With DFT (r2SCAN), we obtain for SrMn2Si2 (space group I4/mmm, #139) a shear modulus of 60 GPa and a Young's modulus of 140 GPa.

With DFT (r2SCAN), we obtain for NbCo2Be (space group Fm-3m, #225) a largest atomic moment of 1.20 μB, a magnetisation of 0.00 T, a size of the spin polarisation at Fermi level of 0.0 % and a lead of parallel spins over the best other order of -61.6 meV per magnetic atom.